- reidite (ZrSiO4) in I41/a, Ir substituting for Si, 12.5% Ir: DD-r2SCANH (remark: doubtful) calculated maximum gap around the Fermi energy 2.594 eV [experiment: undoped ZrSiO4 (body-centred tetragonal, I41/amd): band gap = 6.5 eV (approximate experimental value)]
- PtRh5Al6 in Cmmm: PBEsol+DMFT maximum dynamically screened moment of a d shell in the paramagnetic state 0.045 μB, instantaneous d-shell moment (maximum over sites) 1.118 μB, quasiparticle mass renormalization 1.063
- tetragonal Y5IrZn4 in P4/mmm: DFT (PBEsol) density of electronic states g(E) within roughly 0.2 eV on either side of the Fermi level 0.805 states/eV per atom, Voigt–Reuss–Hill shear modulus 38.03 GPa, modulus of elasticity (Hill average) 97.95 GPa, c11 118.7 GPa, c12 59.60 GPa, c13 59.52 GPa
- RhPoBr, neutral vacant Br site in a sheet, supercell size: 36 atoms, reference: pure elements: r2SCAN meta-GGA defect formation energy 2.72 eV
- tetragonal Zn2GeTe4(101) surface in I-42m, 21.3 Å thick film: HSE06 hybrid DFT mean distance to the closest neighbouring atom 2.601 Å, slab thickness between the outermost nuclei 20.54 Å, minimum interatomic distance 2.543 Å
- monoclinic V2Se3 in Cm, Ti substituting for vanadium (site 2 of 3), substitution level 1/12: r2SCAN meta-GGA a-axis lattice constant 6.336 Å, b 10.86 Å, c lattice constant 6.494 Å, average distance from the impurity site to the 9 nearest atoms 2.846 Å, relative change in volume per atom 9.555 %
- tetragonal TiVC(100) surface in I-4m2, 4.1 Å thick film: HSE06 hybrid DFT calculated smallest direct gap 0.264 eV
- CaCuBi in P63mc: MACE-MPA-0 (machine-learned potential) c44 37.29 GPa, VRH Poisson's ratio 0.246, polycrystalline longitudinal sound velocity 3.361 km s⁻¹, speed of sound (shear waves, polycrystal) 1.951 km s⁻¹, θ_D^el 223.7 K